wurtzite zinc(II) oxide, Zn-site Ag adjacent to Zn-site In, charge +1, spin 1/2, about C1 symmetry, nucleus: O with 3 Zn at 1.94 to 1.99 Å and 1 Ag at 2.06 Å, 2.06 Å from the atom with the most spin
functional: PBEsol on HSE06 geometries
isotropic hyperfine parameter a for ¹⁷O: -9.73 MHz
¹⁷O anisotropic HFCC A_aniso (A∥ = A_iso + 2A_aniso): -21.4 MHz
¹⁷O C_Q: -1.66 MHz
site spin magnetisation (Voronoi-cell integration): 0.134 electrons

rutile germanium oxide, Ge-site Pd, global-minimum configuration found for each charge state
functional: HSE06
remark: the supercell may bias an open shell's anisotropy; not checked against measurements
linear strain dependence of the formation energy under in-plane biaxial tension on (001), defect charge -1, Fermi level pinned at the valence band edge: -196 meV/%
rate of change of formation energy with axial tensile strain, stress applied along [100] only, charge -1, electron chemical potential at the valence band maximum: -54 meV/%

pristine Ag(111), ordered monolayer of the thiol C11H25NS (R-SH → RS* + ½ H2, R = 11-aminoundecyl), areal density 5.56 nm⁻², 2-molecule supercell
functional: rev-vdW-DF2
remark: without the metal adatoms that real thiolates bind
number of gauche defects in the tails: 0 per cell
mean number of adsorbate–substrate bonds: 2.5 per molecule
average length of the bonds between the molecule's sulfur and surface silver: 2.55 Å

4H-SiC (space group P63mc), interstitial C next to interstitial O, 4H polytype, charge -2, on the C site with 4 Si at 1.88 to 1.90 Å, atom: Si with 1 O at 1.86 Å and 5 C at 1.86 to 2.36 Å, 1.9 Å from the defect
functional: r2SCAN
Si Bader charge q (ground state): 2.79 e
defect-induced change in the Bader charge on silicon: 0.06 e

the gas-phase ion-pair formation e⁻ + Ag(MeCp) → Ag⁺ + MeCp⁻ + e⁻
functional: CCSD(T)//ωB97X-D3(BJ)
remark: not checked against measurements
E_th (thermochemical, 0 K): 7.41 eV

monoclinic zirconium oxide (space group P21/c), O-site F adjacent to Zr-site Hf, charge +1, on the O site with 3 Zr at 2.05 to 2.16 Å, atom: O with 1 Hf at 2.07 Å and 3 Zr at 2.16 to 2.29 Å, 2.1 Å from the defect
functional: PBEsol ΔSCF on r2SCAN geometries
remark: such values missed their lab check
O 1s core-level shift relative to the same site in the perfect crystal: 0.36 eV
O 1s core-level binding energy shift relative to the average over O sites in the perfect crystal: 0.59 eV

zinc-blende ZnS(110) with 1 ML of H2S (one per surface Zn), one-third dissociated into SH and H, band of the S-H stretch of weakly hydrogen-bonded SH2 bonded to Zn (the 3rd highest in wavenumber of 3 such; 2 modes per cell) at the reacting site before the step S-H* + SiMe3(NMe2) → S-SiMe3* + HNMe2, cell area 1.2 nm²
functional: PBEsol
remark: not checked against measurements; rough, from few k-points
IR band intensity per simulation cell (sum over both field directions parallel to the surface): 7300 km/mol

gaseous Si(NMe2)2(OiPr), name: bis(dimethylamido)(isopropoxo)silicon
functional: binary-encounter-Bethe (BEB) theory on G0W0 levels//ωB97X-D3(BJ)
remark: this method missed its lab check
peak total electron-impact ionisation cross-section: 31.3 Å²